crystal, space group, system, theory, remark, ΔHf [eV atom⁻¹]
CrRu2ZnGa, "P4/mmm, tetragonal", 1 + 1 superlattice, MACE-MPA-0 (machine-learned potential), -, -0.1
TiCoNiAl2, "Pc, monoclinic", 2 + 2 superlattice, DFT (r2SCAN), doubtful: it includes the strain energy of another functional's geometry, -0.2
NbSeSH, "P3m1, trigonal", 3 + 3 superlattice, SevenNet-0+D3(BJ) (machine-learned potential), -, -0.8
Rh6IrPt, P4/mmm, 1 + 1 superlattice, DFT (PBEsol), -, 0.0